First-principles data

| formula | symmetry | theory | result |
|---|---|---|---|
| CuGaSi2As4 | P-42c | HSE | cell volume per atom 21.2 A^3/atom |
| Zr2RuSi2 | P4/mbm | PBEsol, quasi-harmonic to first order | average linear thermal expansion coefficient at 300 K (PBEsol) 6.9 ×10⁻⁶ K⁻¹; average linear thermal expansion coefficient from 300 to 1000 K calculated with PBEsol 7.5 ×10⁻⁶ K⁻¹; GGA-PBEsol mean Grüneisen coefficient at 300 K 1.62; PBEsol thermal pressure coefficient at 300 K 3.67 MPa/K |
| Li2PNS2 | Cmc21 | HSE | theoretical Eg (direct) 4.24 eV |
| Mn3SbN | P-4m2 | r²SCAN | density 6.70 g/cm^3; signed distance to the hull of all other phases (positive above) 30 meV/atom; cohesion energy 3.76 eV atom⁻¹; total DOS at the Fermi energy 0.15 per eV per atom |
| SrSn3 | P4mm | r²SCAN | cell volume per atom 30.0 A^3/atom |
| LaYB4C4 | P4/m | PBEsol, Reuss's bound at 300 K | PBEsol-calculated K_Reuss at 300 K 150.7 GPa |
| WC-type TaAs | - | r²SCAN | lowest principal resistivity ρ_min at 300 K (phonon scattering only) 13.53 μΩ·cm; electrical resistivity anisotropy ratio (max/min) 2.68; ρph(77 K) from Ziman's formula with r2SCAN 3.30 μΩ·cm; temperature coefficient of resistivity (TCR) due to electron-phonon scattering at 300 K, calculated with r2SCAN 0.371 % per K; Drude momentum relaxation time at T = 300 K calculated with r²SCAN 57.6 fs; plasma energy ħω_p (r2SCAN) 1.91 eV |
| NaGaTe2 | I4/mcm | r2SCAN+rVV10 | cell volume per atom 28.3 A^3/atom |